First-principles data

Q: What does hybrid DFT (HSE06) give for interstitial Ni in GaN (charge +2, spin 1, about C3v symmetry, nucleus: Ga with 4 N at 1.94 to 1.99 Å, 3.79 Å from the atom with the most spin, mean of 3 alike) (remark: the isotropic part lacks core polarization)?
A: The isotropic hyperfine parameter a(⁶⁹Ga) is -0.48 MHz and the ⁶⁹Ga anisotropic hyperfine parameter b (A∥ = a + 2b) is 0.69 MHz.

Task: estimate the hybrid DFT (HSE06) result for the Ga vacancy in beta-Ga2O3 [C2/m] (charge +1, spin 1, on the Ga site with 4 O at a mean 1.84 Å, about C1 symmetry, nucleus: Ga with 6 O at 1.90 to 2.12 Å, 1.97 Å from the atom with the most spin) (remark: a lower, rearranged state exists; the state is in doubt; the isotropic part lacks core polarization).
Answer: isotropic hyperfine parameter a(⁶⁹Ga) -41.6 MHz and ⁶⁹Ga anisotropic hyperfine parameter b (A∥ = a + 2b) -0.46 MHz